Computed values

When a La_Zr-H_i pair in zircon (ZrSiO4) (charge -1, spin 1/2, about C1 symmetry, nucleus: Zr with 8 O at 2.15 to 2.36 Å, with the most spin) is calculated with HSE06 (remark: hardly checked against measurements for such a metal; this charge is never the stable one; much of the isotropic part may be the PAW potential's error; the isotropic part is numerically unsure by about 3 MHz; the orbital term is left out, and may be large; the isotropic part lacks core polarization), the smallest-magnitude principal value of the ⁹¹Zr hyperfine tensor is 128 MHz, the ⁹¹Zr hyperfine interaction tensor eigenvalue of second-largest magnitude is 140 MHz and the ⁹¹Zr principal hyperfine coupling constant of largest magnitude is 213 MHz. When Ir_Zr in m-zirconium oxide (charge -2, spin 1/2, about C1 symmetry, nucleus: Zr with 7 O at 2.03 to 2.29 Å, 3.81 Å from the atom with the most spin) is calculated with HSE06 (remark: hardly checked against measurements for such a metal; this charge is never the stable one; the isotropic part is numerically unsure by about 3 MHz; the isotropic part lacks core polarization), the smallest-magnitude principal value of the ⁹¹Zr hyperfine tensor is 3.11 MHz, the ⁹¹Zr hyperfine interaction tensor eigenvalue of second-largest magnitude is 4.33 MHz and the ⁹¹Zr principal hyperfine coupling constant of largest magnitude is 4.65 MHz.